r²SCAN gives ZrSc$_{2}$Ge$_{5}$Se in #59 a net magnetization of 0.00 μB per atom.
HSE06 gives Al$_{3}$SbTe$_{2}$Se in #36 a theoretical smallest direct gap of 2.24 eV and a theoretical band gap in the presence of spin-orbit coupling of 2.03 eV.
r2SCANh gives Sr$_{2}$GeVO$_{6}$ in #139 a heat of formation of -2.77 eV/atom.
r2SCAN+U predicts that MoLaO$_{4}$ in #14 has a modulus of rigidity of 53 GPa and an elastic modulus of 139 GPa.